Simulation summary

Pd$_2$Au$_3$Ag (100) [C2/m], 4.6 Å film; r2SCAN (remark: doubtful); work function φ 5.31 eV
RuIr (110) [P4/mmm], 7.6 Å film; LDA (remark: doubtful: it includes the strain energy of another functional's geometry); γ$_{surf}$ 3.64 J m⁻²
NbW$_2$Mo$_2$ [Cm]; SevenNet-l3i5 (machine-learned potential); cell volume per atom 16.4 A^3/atom
hexagonal CdS (11$\bar{2}$0), 10.5 Å film; RPBE; ionization potential (IP) 5.98 eV [measured: CdS (P63mc): ionisation energy 7.21 eV]
Cr2O2BrCl, sheet; revPBE; theoretical bandgap energy 0.67 eV
CdMgS2 [P3m1], (11-20) surface, 6.1 Å film; HSE06@PBE; CBM depth below vacuum 3.32 eV
InAl$_2$As$_2$P [P3m1], neutral In$_\text{P}$, 54-atom cell; PBEsol (remark: doubtful); total spin magnetic moment of the cell 0.500 Bohr magnetons; largest single-site spin moment (m$_{max}$) 0.032 Bohr magnetons
TaWS4 [C2/m], sheet, 2 layers; PBE+rVV10L; average DOS within approximately ±0.2 eV of the Fermi level 0.440 states/eV per atom
ScTlS$_2$ (11$\bar{2}$0) [P6$_3$/mmc], 7.5 Å film; PBEsol; γ$_{surf}$ 0.61 J m⁻²
GeSiCSn (11$\bar{2}$0) [R3m], 3.7 Å film; PBE; CBM depth below vacuum 3.95 eV
ordered Pt$_3$Si$_{0.5}$Ge$_{1.5}$ [C2/m]; PET-OMat-S (machine-learned potential); K$_0$ 172 GPa
hexagonal close-packed Ag (0001), 9.4 Å film; PBEsol; average DOS within approximately ±0.2 eV of the Fermi level 0.304 states/eV per atom
AgBiSCl2 [Cmcm]; PBEsol; heat of formation -0.66 eV atom⁻¹
1T-TiSe$_2$, nanosheet, 5 layers; r2SCAN+D3(BJ)-ATM; work function φ 5.51 eV
ZrSnSe4 [C2/m], sheet, 1 layer; PBE+D3(BJ); average DOS within approximately ±0.2 eV of the Fermi level 0.204 states/eV per atom
layered perovskite Cs$_3$Sb$_2$Br$_9$, Pb$_\text{Sb}$, 1 in 4; PBE+D3(BJ) (remark: doubtful: the moment doesn't fit the electron count, so bands are partly filled on this k-mesh); theoretical maximum gap around the Fermi energy 1.999 eV; theoretical gap between the highest occupied and lowest unoccupied levels 0.000 eV [measured: undoped Cs3Sb2Br9 (trigonal, P-3m1): band gap 2.36 eV]